Simulation summary

Crystal	Space group	System	Method	Remark	Result
ordered Cs0.4Na0.6H	C2/m, No. 12	-	PET-MAD-S 1.6 (machine-learned potential)	-	bulk modulus B 14 GPa
HgCN2	P21/c	+2.4% uniaxial strain along [001], other dimensions held	r2SCAN+rVV10	-	strain-induced change in total energy 0.961 meV atom⁻¹; uniaxial normal stress (compression negative) 0.822 GPa
Cs2PbBr4	C2/m, No. 12	under biaxial strain of -2% in the (010) plane	DFT-PBEsol	-	static ε_r 12.0
V3Al	Pm-3n	-	hybrid DFT (HSE06)	-	DOS within ~0.2 eV of E_F 0.638 states/eV per atom; electron spin polarization in an energy window around E_F -63.48 %; maximum spin magnetic moment on a single atom 0.534 μ_B
AgCuAl	P-3m1, No. 164	cell parameters taken from PtCuAl	DFT-PBEsol	-	DOS within ~0.2 eV of E_F 0.217 states/eV per atom; orientationally averaged unscreened plasma frequency 8.101 eV; bare in-plane plasma frequency ω_p,ab 8.356 eV; ħω_p,c 7.565 eV; orientationally averaged ρλ figure of merit 9.444 10⁻¹⁶ Ω m²; (ρλ)_ab 8.883 10⁻¹⁶ Ω m²
ScNb2Si2	P4/mbm	-	PBEsol+DMFT	-	max. long-lived d moment (PM state) 0.103 μ_B; largest instantaneous d-shell magnetic moment 1.735 μ_B; QP mass enhancement 1.075
ordered In0.5Al1.5O3	R-3, No. 148	-	DFT-PBEsol	-	volume per atom 10.1 Å³/atom
Ga2AlBAs4	P-42m	-	DFT-PBEsol	doubtful	static ε_r 14.7
ordered CdS0.8Te0.2	I-4m2, No. 119	-	SCAN+rVV10	doubtful: it includes the strain energy of another functional's geometry	ΔE_f -0.69 eV per atom
ScInBiO2	I4mm, No. 107	under biaxial strain of -1.2% in the (001) plane	DFT (r2SCAN)	without LO-TO splitting	maximum zone-center phonon frequency (no LO-TO splitting) 578 cm-1
BaAg2InSn	Imm2	-	PET-OMat-S (machine-learned potential)	without LO-TO splitting	maximum zone-center phonon frequency (no LO-TO splitting) 146 cm-1
Sc4GaN5	R-3m	-	DFT-PBEsol	doubtful	static ε_r 50.4